monoclinic C$_7$H$_8$N$_4$Se in P2$_1$ by rVV10 (remark: without LO-TO splitting) -> highest optical phonon frequency at Γ 3164 cm-1
trigonal Rh$_2$In$_2$Sn in P-3m1 by DFT (r2SCAN) -> atomic volume 19.1 Å³ per atom
orthorhombic CoPt in Pmma, at 20 gigapascals by r2SCAN-L -> calculated band gap 0.00 eV [experiment: CoPt (P4/mmm) at ambient pressure: band gap 0 eV (metallic, no gap)]
C7H16F3NO3S in P-1, at 1 GPa by HSE06+D3 -> maximum first-shell bond length around sulfur 1.438 Å, volumetric strain -7.157 %
ordered FeTe0.5Se0.5S in Pm by PET-OMat-S (machine-learned potential) -> lowest Γ-point phonon frequency excluding acoustic modes (imaginary reported as negative) 139.8 cm-1
orthorhombic CsRb$_2$CdF$_5$ in Immm, under biaxial strain of -1.5% in the (100) plane by DFT (r2SCAN) -> strain energy 2.934 meV/atom, mean in-plane normal stress in the tension-positive convention -1.274 GPa
rhombohedral Pb$_3$Ge$_3$Si$_2$ in R3m by DFT-PBEsol -> calculated band gap 0.00 eV
orthorhombic GdCN$_2$F in Cmcm, keeping the LaCN$_2$F lattice by r2SCAN+SOC -> highest spin magnetic moment among all atomic sites 6.711 μ_B, maximum magnitude of the site-projected orbital moment 0.005 μ_B
Fe7Ga in I4/mmm by DFT (r2SCAN) -> calculated band gap 0.00 eV
monoclinic TaNb$_3$As$_2$Bi$_2$ in Cm by PET-MAD-S 1.6 (machine-learned potential) -> enthalpy of formation -0.22 eV per atom
SrYLuF8 in C2/m by PET-MAD-S 1.6 (machine-learned potential) -> enthalpy of formation -4.42 eV per atom
alpha-quartz GeO$_2$, uniaxial [1-100] strain of +1.5%, laterally clamped by GLLB-SC -> conduction-band effective mass 0.47 m_0
Pt2PdNi3 in P2/m by DFT-PBEsol -> average DOS within approximately ±0.2 eV of the Fermi level 1.572 states/eV per atom, degree of spin polarisation around E$_F$ -52.56 %, highest spin magnetic moment among all atomic sites 0.717 μ_B
rhombohedral Na$_5$H$_4$F in R-3m, under biaxial strain of -1% in the (0001) plane by vdW-DF -> atomic volume 14.0 Å³ per atom
PtAuNiGa in P4/nmm by MACE-MPA-0 (machine-learned potential) -> atomic volume 14.7 Å³ per atom
rhombohedral NbZr$_3$SnO$_{10}$ in R3m by DFT (r2SCAN) -> enthalpy of formation -3.09 eV per atom